| formula | symmetry | case | method | remark | result |
|---|---|---|---|---|---|
| zinc-blende GeSi | F-43m | Ta on Ge's site, ordered model, charge -1, 2 unpaired electrons, no free-carrier scattering, 1e20 defects/cm³ | PBEsol (partly with r2SCAN force constants) + T-matrix and Boltzmann transport | the same calculation in r2SCAN missed its lab check on dopants that give free carriers; leaves out scattering by the defect's spin or reorientation; from a small supercell, whose images affect the defect strongly; the real, disordered material conducts heat much less well | average inverse relaxation time for phonon-defect scattering at 0.5 THz (mass term only) 0.029 ns⁻¹; average inverse relaxation time for phonon-defect scattering at 1 THz (mass term only) 0.63 ns⁻¹; average inverse relaxation time for phonon-defect scattering at 1.5 THz (mass term only) 7.0 ns⁻¹; average inverse relaxation time for phonon-defect scattering at 2 THz (mass term only) 110 ns⁻¹; average inverse relaxation time for phonon-defect scattering at 3 THz (mass term only) 32 ns⁻¹; average inverse relaxation time for phonon-defect scattering at 4 THz (mass term only) 31 ns⁻¹ |
| polar orthorhombic (Pca21) HfO2 with Ga on 12.5% of the cation sites and Nb on 12.5% of the cation sites | - | stress-free, one quasi-random Hf24Ga4Nb4O64 cell, uniform polarization reversal with oxygen crossing the cation planes, through Pbcm | LDA | not checked against measurements | barrier height for polarization switching 133.0 meV per formula unit; energy difference between the reversed and initial states at fixed dopant positions 3.7 meV per formula unit; spontaneous polarization P_s (half the switched charge along c) 75.9 μC/cm² |